Calculated properties

formula & symmetry & functional & result \\
\hline
tetragonal intermetallic AgAu2Zn5 & I4/mmm, tetragonal & r2SCAN meta-GGA & electron occupation of the 4d subshell per silver atom 9.9; Ag 4d-band center vs. EF (occupied states) -5.58 eV; electron occupation of the 5d subshell per gold atom 9.8; Au 5d-band center vs. EF (occupied states) -5.28 eV; electron occupation of the 3d subshell per zinc atom 10; Zn 3d-band center vs. EF (occupied states) -7.99 eV \\
hexagonal intermetallic Zr6IrGa2 & P-62m, hexagonal & r2SCAN meta-GGA & electron occupation of the 4d subshell per zirconium atom 3.0; Zr 4d-band center vs. EF (occupied states) -1.58 eV; electron occupation of the 5d subshell per iridium atom 7.9; Ir 5d-band center vs. EF (occupied states) -3.48 eV; electron occupation of the 4s subshell per gallium atom 1.2; Ga 4s-band center vs. EF (occupied states) -6.32 eV \\
orthorhombic C4H6MnO6 & P2_12_12_1, orthorhombic & r2SCAN+U+rVV10 & electron occupation of the 2p subshell per oxygen atom 4.8; band center ε_2p − E_VBM of occupied O states -4.52 eV \\
C16H14N2O2S & P-1 & r2SCAN+rVV10 & electron occupation of the 2p subshell per nitrogen atom 3.6; band center ε_2p − E_VBM of occupied N states -3.58 eV; electron occupation of the 3p subshell per sulfur atom 3.9; band center ε_3p − E_VBM of occupied S states -2.71 eV \\
orthorhombic francium tungsten hydride (Fr3WH7) & Fmm2, orthorhombic & r2SCAN meta-GGA & electron occupation of the 5d subshell per tungsten atom 4.9; band center ε_5d − E_VBM of occupied W states -1.81 eV; electron occupation of the 1s subshell per hydrogen atom 1.4; band center ε_1s − E_VBM of occupied H states -2.76 eV \\
HfTcRhSn & F-43m & r2SCAN meta-GGA & electron occupation of the 5d subshell per hafnium atom 2.9; Hf 5d-band center vs. EF (occupied states) -3.36 eV; electron occupation of the 4d subshell per technetium atom 6.5; Tc 4d-band center vs. EF (occupied states) -2.32 eV; electron occupation of the 4d subshell per rhodium atom 8.3; Rh 4d-band center vs. EF (occupied states) -3.67 eV \\
Ca6Ag2Al & Immm & r2SCAN meta-GGA & electron occupation of the 4d subshell per silver atom 9.9; Ag 4d-band center vs. EF (occupied states) -5.19 eV; electron occupation of the 3p subshell per aluminum atom 3.6; Al 3p-band center vs. EF (occupied states) -1.06 eV \\
tetragonal Y8Ge5P & I-4, tetragonal & r2SCAN meta-GGA & electron occupation of the 4d subshell per yttrium atom 2.0; Y 4d-band center vs. EF (occupied states) -2.55 eV; electron occupation of the 4s subshell per germanium atom 1.4; Ge 4s-band center vs. EF (occupied states) -8.49 eV; electron occupation of the 4p subshell per germanium atom 3.2; Ge 4p-band center vs. EF (occupied states) -2.21 eV \\
Co3Cr3Te2O16 & Cm & r2SCAN+U & electron occupation of the 3d subshell per cobalt atom 7.1; band center ε_3d − E_VBM of occupied Co states -2.64 eV; electron occupation of the 3d subshell per chromium atom 4.0; band center ε_3d − E_VBM of occupied Cr states -2.69 eV; electron occupation of the 5s subshell per tellurium atom 0.8; band center ε_5s − E_VBM of occupied Te states -10.40 eV \\
tetragonal intermetallic AuAlBi & P4/nmm, tetragonal & r2SCAN meta-GGA & electron occupation of the 6p subshell per bismuth atom 3.2; Bi 6p-band center vs. EF (occupied states) -3.05 eV \\
Ac3ONSe2 & C2/m & r2SCAN+rVV10 & electron occupation of the 2p subshell per nitrogen atom 3.8; band center ε_2p − E_VBM of occupied N states -0.72 eV; electron occupation of the 4p subshell per selenium atom 4.5; band center ε_4p − E_VBM of occupied Se states -1.81 eV \\
rhombohedral CsNi(SeO4)2 & R-3, rhombohedral & r2SCAN+U & electron occupation of the 2p subshell per oxygen atom 4.9; band center ε_2p − E_VBM of occupied O states -2.36 eV \\
triclinic C17H14AuClN2 & P-1, triclinic & r2SCAN+rVV10 & electron occupation of the 2p subshell per nitrogen atom 2.9; band center ε_2p − E_VBM of occupied N states -6.28 eV; electron occupation of the 1s subshell per hydrogen atom 0.7; band center ε_1s − E_VBM of occupied H states -6.06 eV; electron occupation of the 5d subshell per gold atom 9.5; band center ε_5d − E_VBM of occupied Au states -2.52 eV \\
K2Pd(SCN)4 & P21/c & r2SCAN meta-GGA & electron occupation of the 3p subshell per potassium atom 6.0; band center ε_3p − E_VBM of occupied K states -12.26 eV; electron occupation of the 4d subshell per palladium atom 9.0; band center ε_4d − E_VBM of occupied Pd states -1.87 eV; electron occupation of the 2p subshell per carbon atom 2.1; band center ε_2p − E_VBM of occupied C states -4.15 eV \\
rhombohedral Ba2Pt6SiP & R-3m, rhombohedral & r2SCAN meta-GGA & electron occupation of the 5p subshell per barium atom 6.0; Ba 5p-band center vs. EF (occupied states) -13.44 eV; electron occupation of the 5d subshell per platinum atom 9.1; Pt 5d-band center vs. EF (occupied states) -3.39 eV; electron occupation of the 3p subshell per silicon atom 3.0; Si 3p-band center vs. EF (occupied states) -4.36 eV \\
monoclinic Ho3SbO3 & C2/m, monoclinic & r2SCAN meta-GGA & electron occupation of the 2p subshell per oxygen atom 4.9; band center ε_2p − E_VBM of occupied O states -5.71 eV \\